Computed values

With optB88-vdW//rev-vdW-DF2, we obtain for the reaction CH3NC(CH3)(O)NCH3* → CH3NC(CH3)O* + CH3N* on Ru(10-15) (remark: not checked against measurements) a reaction energy (each species adsorbed separately) of -1.47 eV.
Calculations on NH<sub>2</sub>* → NH* + H* on Mo(110) with optB88-vdW//rev-vdW-DF2 (remark: not checked against measurements) yield a reaction energy (each species adsorbed separately) of -0.89 eV.